{"formula": "3C-silicon carbide", "case": "Hf substituting for C (HfC), neutral, Hf relaxed off the site, like an interstitial beside a vacancy, 1e20 defects/cm³", "xc": "r2SCAN + T-matrix and Boltzmann transport", "remark": "this method missed its lab check; may not be converged in the phonon mesh", "lattice thermal conductivity at 300 K with defect scattering from the mass difference only [W/mK]": 169, "κ_lat at 300 K with the defect modeled as a pure force-constant perturbation [W/mK]": 203}